DFT results

r2SCAN meta-GGA predicts that an O atom (bonded to 4 In; 3.21 Å from the defect) at an O vacancy holding two H (charge 0; as two H on metals; the missing O was bonded to 2 In, 1 Ga and 1 Zn; nearest metals Zn at 1.9 Å, Ga at 2.1 Å, In at 2.5 Å, In at 3.1 Å and In at 3.6 Å) in amorphous In-Ga-Zn oxide (In:Ga:Zn = 3:2:1) (remark: such values missed their lab check; a learned potential made the glass) has a ¹⁷O quadrupolar coupling constant C_Q of 2.33 MHz and an asymmetry parameter η of the electric field gradient tensor of 0.85.

r2SCAN+rVV10 on rescaled rev-vdW-DF2 geometries gives As in place of one Si atom 5.1 Å below the Si-terminated C49-TiSi2(021) surface (axes a < c < b) (remark: the same calculation in rev-vdW-DF2 missed its lab check on pure metals; the real surface would probably be partly covered by its own adatoms) a substitutional incorporation energy (As source: gaseous AsH3 minus 3/2 H2, Si sink: crystalline Si) of -0.38 eV.

GGA-PBEsol gives Ruddlesden-Popper Sr2TiO4 with 2 Al for Ti and 1 O vacancy in 4 formula units (lowest arrangement found, stress-free, space group Cmmm, the ideal Ruddlesden-Popper cell's axes a ≤ b) (remark: the same calculation in r2SCAN+rVV10 missed its lab check) a frequency of the a-polarised soft phonon of 132 1/cm, a wavenumber of the soft transverse optical phonon polarised along b of 132 1/cm, a wavenumber of the soft transverse optical phonon polarised along c of 231 1/cm, a soft-mode share of the a-axis lattice permittivity of 0.68, a soft-mode fraction of the ionic dielectric constant along b of 0.64 and a fraction of the c-axis ionic permittivity due to the soft mode of 0.11.

LDA on r2SCAN geometries gives the (110) APB in ZnSe (zinc selenide) in F-43m (with in-plane displacement from the ideal configuration, p-type, carrier density 2×10²⁰ cm⁻³) (remark: not checked against measurements) a planar fault energy of 1760 mJ/m².